DFT results

With r²SCAN+rVV10, we obtain for GaMe3 adsorbed on Ge(110), with one H on each top Ge atom (coverage 0.74 per nm², intact) an energy cost of deforming the surface to its adsorbed geometry of 0.01 eV, an adsorbate deformation energy of 0.04 eV, an adsorbate-surface interaction energy E_int at the adsorbed geometry of -0.49 eV and a nonlocal vdW term of the adsorption energy of -0.26 eV.
With RPBE//rev-vdW-DF2, we obtain for the dissociation of adsorbed SiH3N(CH3)2 into adsorbed SiH2N(CH3)2 and adsorbed H on the Si-terminated (011) surface of MnP-type RhSi (b < a < c setting) precovered with 10.1 F per nm² (surface cell area 1.58 nm²) (remark: the layer has a lower arrangement that the search missed; the surface itself rearranges; counts from the reactant's rearranged layer; may include a further rebuilding of the surface; any barrier to entering the layer is left out) an ETS − E(gas-phase reactant) of 0.35 eV.
Calculations on an In atom (bonded to 5 O; 3.11 Å from the defect) at an O vacancy holding two H (charge +2; as one H on metal and a hydroxyl; the missing O was bonded to 3 In; nearest metals In at 2.1 Å, In at 2.1 Å, In at 2.2 Å, In at 3.0 Å and In at 3.5 Å) in a-InGaZnO (In:Ga:Zn = 4:1:1) with LAK on r²SCAN geometries (remark: such values missed their lab check, which had only other elements; a learned potential made the glass; the structure isn't a minimum in HSE06) yield a ¹¹⁵In C_Q of -268 MHz.
Calculations on an O atom (bonded to 2 In and 1 Zn; 3.72 Å from the defect) at interstitial H (charge -1; as a hydroxyl; nearest metals In at 2.5 Å, In at 2.6 Å, Zn at 2.6 Å, Zn at 2.7 Å and Zn at 2.7 Å) in amorphous In-Ga-Zn oxide (In:Ga:Zn = 3:1:2) with r2SCAN meta-GGA (remark: not checked against measurements; a learned potential made the glass; metals trap two of the electrons, and in HSE06 such forms are almost never as stable as charge +1; includes a lasting rearrangement of the glass; without the cell's charged background, about 0.2 eV higher per unit of positive charge; with the core hole its sign may differ) yield an O 1s binding energy shift without final-state effects, relative to the O average in the defect-free film of -0.35 eV and an initial-state O 1s core-level binding energy shift relative to the same atom in the defect-free structure of 0.16 eV.
With RPBE//r²SCAN+rVV10, we obtain for the reaction ZrBr3* + F* → Zr vacancy + ZrFBr3(g) at a top Zr atom (originally bonded to 6 F; already out on the surface, 6.4 Å from its lattice site) on fluorine-terminated m-ZrO2(-111) with a F surface density of 18.0 nm⁻² (reconstructed surface, 1.33 nm² cell) (remark: not checked against measurements; the surface has many rebuilt forms, and lower ones may exist; the surface is metastable, as it has a lower form) an energy cost of releasing the etch product from the surface into the gas phase of 0.84 eV.
Calculations on a phosphorus vacancy near the interface of Al2O3 with the In-terminated (001) surface of InP (1.9 Å into the InP from interface 2, the lower cation-terminated (001) face of InP against Al2O3, at a site bonded to 4 In) with HSE06 hybrid DFT (remark: one site in one model; the defect moves or rebonds away from this site) yield a net spin moment of the cell at charge +1 of 0.00 Bohr magnetons and a R_min(In-In) across the vacancy (charge +1) of 2.98 angstrom.
Calculations on a Si atom (bonded to 4 O at 1.59 to 1.71 Å; 2.1 Å from the defect's centre; 1.7 Å into the amorphous SiO2 from the interface) at an O vacancy (charge +2; 0.3 Å into the amorphous Hf0.5Zr0.5O2 from the interface) in a stack of amorphous Hf0.5Zr0.5O2 on an amorphous SiO2 substrate with PBEsol ΔSCF on HSE06 geometries (remark: atoms' shifts narrowly missed their lab check; one small model of the interface; includes a wider rearrangement of the stack; atoms move off their sites; the frozen core made Si's shifts 12% too large in test molecules) yield a ΔEB(Si 2p) relative to the same atom in the defect-free system of 1.72 eV, an initial-state contribution to the Si 2p core-level shift relative to the same atom without the defect of 1.63 eV and a Si 2p ΔBE, final-state part (with defect minus without, same atom) of 0.09 eV.
With RPBE, we obtain for W at the coincidence interface of Ir(111) with N-terminated TiN(111) (one solute atom per 1.02 nm², matched at 16:13 surface cells, rotated by 13.9°, TiN strained by 0.8% and 0.8%) (remark: the same calculation in r2SCAN missed its lab check; an idealized interface, with no sites tried inside the TiN) a ΔW_sep per solute atom (Rice-Wang), solute on the TiN fracture surface, negative for embrittlement of 1.31 eV.
Calculations on the RuHCl3* + H* → RuCl3* + H2* step on the (110) surface of RuAl with mixed Al/Ru termination with rev-vdW-DF2 (remark: this method puts whole depositions too far uphill) yield a reaction energy E_rxn, non-interacting separate adsorbates of 0.66 eV.
With r²SCAN-D4//ωB97X-D3(BJ), we obtain for the pre-reactive complex of the abstraction Ga(C2H5)3 + O → Ga(C2H4)(C2H5)2 + OH in the gas phase (2S+1 = 3) (remark: not checked against measurements) an enthalpy relative to the separated reactants at 298 K of -190.4 kJ mol⁻¹.
With r²SCAN+rVV10 with PBEsol's Born charges and ε∞, we obtain for Zn/Sb co-substituted rutile TiO2 (2 Zn and 4 Sb per 12 f.u., each replacing one Ti) (lowest arrangement found, stress-free, space group Cmmm, the ideal rutile cell's axes a ≤ b, single domain at 0 K and fixed strain) (remark: this method missed its lab check; undoped rutile TiO2 comes out much too soft) a lowest principal static dielectric constant of 18.9, a median eigenvalue of the static permittivity tensor εs of 26.2 and a max. principal static k-value of 38.7.
With r²SCAN+rVV10, we obtain for an uncharged 180° domain wall in an NbOI2-type monolayer of NbOClBr (Cl above, Br below) (started within a pair of chains, two walls per 2 cells) (remark: not checked against measurements; the wall may be at a saddle, and functionals differ widely) a DW energy EDW (negative if the striped state is preferred) of 0.91 meV/Å and a ratio of the peak polar displacement between domain walls to that of the monodomain layer of 0.96.
Calculations on the reaction SiH3* → SiH2* + H* (decomposition of an adsorbed fragment; the group's H moves to a surface Si atom that is bonded to its site) at the two atoms of one dimer (Si-SiH3 and bare Si) on otherwise H-covered 3C-SiC(001)-2×1 (1.52 nm² cell) with rev-vdW-DF2//r²SCAN+rVV10 (remark: not checked against measurements) yield an energy of the products relative to the reactants of 0.09 eV.
Calculations on the reaction [Cr(C2H7O7P2)(H2O)5]²⁺ ⇌ [Cr(C2H6O7P2)(H2O)4]⁺ + H2O + H⁺ in aqueous solution (ligand, in any protonation state: 1-hydroxyethane-1,1-diphosphonate) with LC-ωPBE-D3(BJ)/SMD//B3LYP-D4 with no outer waters and a literature proton hydration energy (remark: the same calculation in ωB97M-V/SMD missed its lab check; the method's mean absolute error on like measurements is 4.1 log units) yield a pKa value at 25 °C of -7.8.
With r²SCAN+rVV10, we obtain for a shorted capacitor of polar (Pca21) Hf0.5Zr0.5O2 (111) between Pt(111) electrodes (6 cation planes thick, ordered alloy, fcc Pt strained to fit the film, abrupt single-domain model, polarization counted from cubic fluorite, with 1/2 O added and 1/2 H added for each outermost cation at its top interface, polarized toward the top interface, at the interface that the polarization points toward) (remark: not checked against measurements; an electrode reconstructed; the film reconstructed here) a vertical distance between the outermost film cations and the electrode's surface plane of 3.32 angstrom, an electrode rumpling (first atomic layer) of 0.29 angstrom, a net charge of the nearer electrode half by Bader partitioning, normalised to interface area of 0.50 e/nm², a mean Bader charge q_Bader of the film's outermost H of 0.59 e, a mean Bader charge q_Bader of the film's outermost O of -1.25 e and a height of the film's outermost H atom relative to its last cation plane of 1.65 angstrom.
With PBEsol on HSE06 geometries, we obtain for the Si_Al–Si_Al complex in theta-alumina (charge +1, spin 1/2, on the Al site with 4 O at a mean 1.77 Å and the Al site with 4 O at a mean 1.77 Å, about Cs symmetry, nucleus: Al with 6 O at 1.86 to 2.06 Å, 3.43 Å from the atom with the most spin, mean of 2 alike) (remark: this charge is never the stable one) a ²⁷Al quadrupolar coupling constant of 3.65 MHz and an atomic spin population (Voronoi partitioning) of 0.008 electrons.
Calculations on a freestanding (001)-oriented monoclinic ZrO2 (P21/c) thin film with a thickness of 6 cation layers ((2×1) slab cell, clean, 1 Ta-for-Zr and 1 N-for-O substitutions per 54 Å² surface unit cell, dopants at the slab centre) with r²SCAN+rVV10 (remark: not checked against measurements) yield a doping energy with monoclinic TaON as Ta reservoir and monoclinic ZrO2 as product phase of 0.558 eV per Ta and a magnitude of the doping-induced change in the vacuum-level step of 0.17 eV.
With DD-r²SCAN, we obtain for a Pd_Ga center in zincblende gallium phosphide (No. 216) (minimum-energy configuration at every charge state) (remark: the spin is unsure; not checked against measurements) a minimum principal component of the elastic dipole tensor, charge state -1, Fermi level at the valence band maximum (positive for expansion) of -3.6 eV, an intermediate principal value of the elastic dipole tensor (positive = expansive) for charge state -1, Fermi level at the VBM of -2.8 eV and a largest principal elastic dipole component, q = -1, Fermi level referenced to and set at the VBM (positive sign for lattice dilation) of 4.6 eV.
With r²SCAN+rVV10, we obtain for a Pd_Cd center in sphalerite-type cadmium telluride (remark: the spin is unsure) a μ_Pd in the PAW sphere at defect charge state q = -1 of 0.45 Bohr magnetons.
With r²SCAN ΔSCF on r²SCAN+rVV10 geometries, we obtain for an O atom (in C5HF6O2; bonded to C, and to In of the surface; one of 2 alike) of reacted hexafluoroacetylacetone (enol) (split into C5HF6O2 (on In) and H (on O)) on fluorinated bixbyite-type In2O3(111) with 3.4 F atoms/nm² in bridge sites (0.56 nm⁻² coverage) (remark: its lab check passed, but had no case like this; other products may be lower) an O 1s core ionization energy (relative to the vacuum level of the surface with no adsorbate, calibrated using one experimental peak) of 537.70 eV, an O 1s BE shift from the substrate signal of 2.31 eV, an initial-state component of the O 1s binding energy shift with respect to the substrate line of 1.31 eV and a core-hole screening contribution to the O 1s BE shift relative to the substrate signal of 1.00 eV.
Calculations on an ordered monolayer of the phosphonic acid C2H7O3P (R-PO(OH)2 → RPO3H* + H*, R = ethyl, H* on a surface anion) on clean GaN(10-10) surface (coverage 3.04 molecules nm⁻², 1 per surface cell) with rev-vdW-DF2 (remark: protons moved, so the layer isn't quite the equation's product) yield a mean count of surface attachment bonds of 2 per molecule and an average length of the bonds between the molecule's oxygen and surface gallium of 1.85 angstrom.
Calculations on gaseous MoH(CH2CHCH2)3 with ωB97X-D3(BJ) yield a μ of 1.17 D.
With HSE06 on r²SCAN geometries, we obtain for an In atom (bonded to 5 O at 2.06 to 2.29 Å) in amorphous In-Ga-Zn oxide (In:Ga:Zn = 1:3:2) (defect-free, quenched sample 6) (remark: such values missed their lab check, which had only other elements; a learned potential made the glass; the sign means little, as η is near 1) a ¹¹⁵In C_Q of 205 MHz.
Calculations on the Ti_Hf–C_O complex in ferroelectric orthorhombic hafnium oxide (S = 1/2 center of charge -1 and roughly C1 symmetry, on the O site coordinated by 3 Hf at 2.10 Å on average) with PBEsol on HSE06 geometries (remark: this charge is never the stable one; the electron may be partly the host's own) yield a net unpaired spin on all carbon atoms combined of 0.60 electrons, a net unpaired spin on all hafnium atoms combined of 0.04 electrons, a net unpaired spin on all oxygen atoms combined of 0.24 electrons and a net unpaired spin on all titanium atoms combined of 0.13 electrons.
Calculations on the aqueous conversion of [Fe(C6H19N4)(OH)(H2O)2]³⁺ (distorted octahedral, sextet, ligand bound by 3 amine N, protonated at amine N) to [Fe(C6H20N4)(OH)2(H2O)]³⁺ (square pyramidal, sextet, ligand bound by 2 amine N, protonated at amine N ×2) (balanced by liquid water; ligand, in any protonation state: triethylenetetramine) with ωB97M-V/SMD//B3LYP-D4 with no outer waters (remark: not checked against measurements) yield a standard Gibbs energy difference (products − reactants) at 25 °C of 22.2 kJ mol⁻¹.
With optB88-vdW//rev-vdW-DF2, we obtain for the reaction Cu(P(CH3)3)(acac)* → Cu(P(CH3)3)* + acac* on Al-terminated θ-CuAl2(001) precovered with 1.6 acac per nm² (1.83 nm² cell, acac: acetylacetonate) (remark: the same calculation in rev-vdW-DF2 missed its lab check on clean surfaces' barriers; the layer rearranges into a higher form than its reference, and a lower one may exist; only an estimate, as no saddle converged; the clean surface's value is doubtful) a difference in gas-referenced transition-state energy between the covered and clean surfaces (covered − clean) of -0.07 eV.
With HSE06 hybrid DFT, we obtain for Sr on Al's site in InAl3P4 (P-43m) (an ordered alloy, with the pure elements as reservoirs) (remark: not checked against measurements) a defect formation energy with EF halfway between the VBM and CBM of 1.45 eV, a q minimizing the formation energy E_f(q) at EF = Eg/2 above the VBM of -1 e, an E_form at the VBM (q = +1) of 1.96 eV, an E_form at the VBM (q = 0) of 2.00 eV and an E_form at the VBM (q = -1) of 2.65 eV.
With rev-vdW-DF2, we obtain for the band of the Mo-O stretch of O bonded to Mo and two W (mixed with the symmetric W-O stretch of O bonded to Mo and two W; one mode per cell) at the reacting site before the step MoO2Cl* → MoO2* + Cl* (earlier: MoO2Cl2 dissociates at its bond to Cl) on clean W(110) (cell area 1.1 nm²) (remark: other bonds also changed, which the equation doesn't show) an average bond length for the stretching mode of 1.961 angstrom.
Calculations on an Au_B center in zincblende boron nitride with DD-RSH-CAM (remark: spin-orbit coupling matters here, and is left out; less sure for a partly filled d or f shell) yield a (+1/0) thermodynamic transition level above the valence band edge of 2.10 eV, a (+1/0) thermodynamic transition level below the conduction band edge of 4.44 eV, a (0/-1) thermodynamic transition level above the valence band edge of 3.13 eV and a (0/-1) thermodynamic transition level below the conduction band edge of 3.41 eV.
Calculations on a surface Zn atom (bonded to 4 O; 1.2 Å below the adsorbate-free surface's top heavy atom; one of 5 alike) beside reacted SiHMe3 (split into C3H9Si (on O) and H (on Zn)) on hydroxylated wz-ZnO(0001) (5.6 μ-OH nm⁻²) (0.92 nm⁻² coverage) with r²SCAN ΔSCF on r²SCAN+rVV10 geometries (remark: its lab check passed, but had no case like this; the slab has an unscreened polarization field; the slab's own field lowers the top's lines by roughly 0.2 eV against the substrate's; other products may be lower) yield a Zn 2p3/2 BE shift from the substrate signal of 0.54 eV and an initial-state component of the Zn 2p3/2 binding energy shift with respect to the substrate line of 0.29 eV.
With r²SCAN on HSE06 geometries, we obtain for a Rh_i center in beta-silicon nitride (charge -2, spin 1/2, about C3h symmetry, nucleus: Si with 4 N at 1.73 to 1.75 Å, 3.08 Å from the atom with the most spin, mean of 6 alike) (remark: this charge is never the stable one) an atomic spin population (Voronoi partitioning) of 0.003 electrons.
Calculations on Cd in solid solution in RuSi (ruthenium monosilicide) (No. 221) (Δμi ≤ 0 and vacancy E_f ≥ 0 as the only bounds on the rich limits, no limits from other compounds) with r2SCAN meta-GGA (remark: this method missed its lab check; may not be converged with the cell's size; this route is in doubt) yield an equilibrium activation energy for diffusion by the Ru vacancy mechanism, relative to its most stable site (Ru-rich limit) of 6.65 eV, an equilibrium activation energy for diffusion by the Si vacancy mechanism, relative to its most stable site (Ru-rich limit) of 2.47 eV, an equilibrium activation energy for diffusion by the Ru vacancy mechanism, relative to its most stable site (Si-rich limit) of 5.84 eV and an equilibrium activation energy for diffusion by the Si vacancy mechanism, relative to its most stable site (Si-rich limit) of 2.74 eV.